| crystal | symmetry | system | method | remark | result |
|---|---|---|---|---|---|
| monoclinic BaAgSbSe₃ (010) | P2₁/m | 8.5 Å film | HSE06 | - | theoretical band gap 1.8 eV |
| monoclinic SnGe₅Te₆ | Cm | - | HSEsol | - | theoretical largest energy gap near the Fermi level 0.728 eV; theoretical energy gap between occupied and unoccupied states 0.728 eV |
| monoclinic Cu₂SiS₃ | Cc | silicon-site antimony (Sb_Si), 16.7% Sb | r2SCAN | - | length of lattice vector a 6.337 angstrom; cell length b 11.10 angstrom; c 6.504 angstrom; average distance from the dopant site to its 4 nearest neighbors 2.564 angstrom; relative variation of the volume per atom 3.119 % |
| YZr2Co9 | R3m | - | r2SCAN | - | density of states within about 0.4 eV of the Fermi energy 0.993 states/eV per atom; spin polarisation in the vicinity of the Fermi level -49.03 %; maximum local spin moment 1.664 μ_B |
| CuZnBi | F-43m | - | BEEF-vdW | - | density of states within about 0.2 eV of the Fermi energy 0.342 states/eV per atom; ⟨v_F⟩ 10.41 10⁵ m/s |
| tetragonal CaTi₂Ir₂ (100) | I4/mmm | 8.4 Å film | r2SCAN+SOC | - | theoretical band gap 0.0 eV |
| trigonal InSnBi | P3m1 | neutral bismuth monovacancy (V_Bi), 27-atom cell, from the pure elements | HSE06 | doubtful: it includes the strain energy of another functional's geometry | formation enthalpy -0.2 eV |
| cubic MgTiIrAl (110) | F4̄3m | 4.4 Å film | HSE12 | - | electron affinity 3.9 eV |
| tetragonal CdSn₄Se₅ (100) | I4/m | 14.0 Å film | r2SCAN | - | avg. NN distance r_NN 2.743 angstrom; film thickness (nucleus to nucleus) 13.16 angstrom; min. internuclear distance 2.642 angstrom |
| Rh3Co7 | Amm2 | - | r2SCAN | - | total magnetic moment per atom 1.5 μ_B/atom |
| cubic LiTaCoAl | F4̄3m | neutral tantalum monovacancy (V_Ta), 32-atom cell | vdW-DF2 | doubtful | net spin magnetization integrated over the cell 0.966 μ_B; maximum local spin moment 0.104 μ_B |
| Ir3Co | - | (100) film, about 8 Å thick, with Ni for the outermost Co | PBEsol | - | spin polarisation in the vicinity of the Fermi level -5.35 %; maximum local spin moment 1.138 μ_B |
| orthorhombic Ca₃Zn | Cmcm | neutral calcium monovacancy (V_Ca) (6-fold site), 24-atom cell | AM05 | - | density of states within about 0.4 eV of the Fermi energy 1.087 states/eV per atom |
| cubic MgLaZnIn (110) | F4̄3m | 12.8 Å film | MS-B86bl | - | theoretical band gap 0.0 eV |
| trigonal Pt₂SSeTe₂ | P3̄m1 | - | rev-vdW-DF2 | - | density of states within about 0.4 eV of the Fermi energy 0.424 states/eV per atom |
| RaB2SnO6 | R-3 | neutral Sn vacancy, 40-atom cell | HLE16 | - | theoretical largest energy gap near the Fermi level 3.670 eV |